DFT results

* tetragonal InTa3 in P4/mmm: HISS+SOC density of states within about 0.2 eV of the Fermi level 0.473 states/eV per atom, mean Fermi velocity 4.081 10⁵ m/s, shear modulus (Hill average) 91.57 GPa, Young's modulus (Hill average) 234.8 GPa, elastic constant C11 267.1 GPa, elastic constant C12 160.7 GPa
* monoclinic AlAs2B3NP in Cm: PET-MAD-S 1.6 (machine-learned potential) transverse speed of sound in a polycrystal 4.519 km/s, elastic Debye temperature 640.1 K